DFT results

amorphous InGaZnO4 with a low mass density of 5.24 g cm⁻³, O atom (bonded to 1 In, 2 Ga and 1 Zn at 1.93 to 2.19 Å), quenched structure 1, no defects by LAK on r2SCAN geometries (remark: such values missed their lab check; a learned potential made the glass) => nuclear quadrupole coupling constant C_Q of ¹⁷O -1.71 MHz